Calculated properties

monoclinic ZrO₂, substitutional As impurity at the O site, on the O site with 4 Zr neighbours at a mean 2.21 Å, net spin 1 μB at charge +4 and 0 μB at charge +3 by HSE (remark: it has rearranged away from the named sites; one charge is never the lowest (negative U)) => ΔQ in the one-dimensional configuration coordinate diagram (+4/+3) 1.99 amu^½ Å, largest atomic displacement between the +4 and +3 charge states 0.10 Å
substitutional Zn on an Hf site near the amorphous HfO₂/amorphous In₃GaZn₂O₈ interface, 2.0 Å into the amorphous HfO2 from interface 1, at a site bonded to 8 O by HSE (remark: one site in one model; includes a wider rearrangement of the stack; involves a charge at which the stack's own anions bond to each other; not converged with the cell's size; this method missed its lab check; includes rebonding) => ΔQ = (Σ m_i ΔR_i²)^½ between charge states 0 and -2 31.1 amu^½ Å
Si, substitutional Ge atom paired with a substitutional In atom, net spin 1 μB at charge 0 and 0 μB at charge -1 by HSE => ΔQ in the one-dimensional configuration coordinate diagram (0/-1) 1.30 amu^½ Å, largest atomic displacement between the 0 and -1 charge states 0.08 Å
V_O near the interface of amorphous Al₂O₃ deposited on monolayer WSe₂, 1.7 Å into the amorphous Al2O3 from interface 1, at a site bonded to 3 Al by HSE06+D3(BJ) (remark: one site in one model; a metastable level; not converged with the cell's size; a lower structure may be missing; this method missed its lab check; includes rebonding) => ΔQ = (Σ m_i ΔR_i²)^½ between charge states +2 and +1 11.5 amu^½ Å
cubic In₂O₃, F interstitial paired with a H interstitial, net spin 1 μB at charge +1 and 0 μB at charge 0 by HISS => ΔQ in the one-dimensional configuration coordinate diagram (+1/0) 3.42 amu^½ Å, largest atomic displacement between the +1 and 0 charge states 0.20 Å
wurtzite GaN (space group P63mc), Fe on Ga's site next to a vacancy of Ga, net spin 2 μB at charge 0 and 3 μB at charge -1 by HSE (remark: the spin is unsure; may be a broken-symmetry spin state) => ΔQ in the one-dimensional configuration coordinate diagram (0/-1) 1.64 amu^½ Å, largest atomic displacement between the 0 and -1 charge states 0.11 Å
interstitial O near the interface of amorphous Al2O3 on amorphous InGaZn4O7, 4.4 Å into the amorphous Al2O3 from interface 1, bonded to 3 Al at charge +2, bonded to 4 Al at charge -2 by HSE (remark: one site in one model; a metastable level; the defect moves or rebonds away from this site; this method missed its lab check; includes rebonding) => ΔQ = (Σ m_i ΔR_i²)^½ between charge states 0 and -1 20.7 amu^½ Å
corundum (Al₂O₃), substitutional Mo impurity at the Al site, net spin 1 μB at charge +2 and 2 μB at charge +1 by r²SCAN => ΔQ in the one-dimensional configuration coordinate diagram (+2/+1) 1.12 amu^½ Å, largest atomic displacement between the +2 and +1 charge states 0.12 Å
hexagonal La₂O₃, substitutional Ge impurity at the La site, net spin 1 μB at charge -2 and 0 μB at charge -3 by DD-r²SCAN (remark: one charge is never the lowest (negative U); it has rearranged away from the named sites) => ΔQ in the one-dimensional configuration coordinate diagram (-2/-3) 3.61 amu^½ Å, largest atomic displacement between the -2 and -3 charge states 0.20 Å
tetragonal SrTiO3 (space group I4/mcm), Co on Ti's site, net spin 1 μB at charge 0 and 2 μB at charge -1, in a metastable form at charge -1 by DD-r²SCAN (remark: the spin is unsure; a lower electronic state was found; depends on the cell's size; may include a distortion of the host itself) => ΔQ in the one-dimensional configuration coordinate diagram (0/-1) 3.01 amu^½ Å, largest atomic displacement between the 0 and -1 charge states 0.19 Å
α-quartz SiO2 (space group P3221), vacancy of Si next to interstitial H, net spin 1 μB at charge -2 and 0 μB at charge -3, in a metastable form at charge -2 by r²SCAN (remark: one charge is never the lowest (negative U); an unsure charge correction) => ΔQ in the one-dimensional configuration coordinate diagram (-2/-3) 1.90 amu^½ Å, largest atomic displacement between the -2 and -3 charge states 0.20 Å
polar orthorhombic HfO₂ (space group Pca2₁, orthorhombic), substitutional W impurity at the Hf site, net spin 2 μB at charge -2 and 1 μB at charge -3 by HISS (remark: one charge is never the lowest (negative U)) => ΔQ in the one-dimensional configuration coordinate diagram (-2/-3) 8.01 amu^½ Å, largest atomic displacement between the -2 and -3 charge states 0.42 Å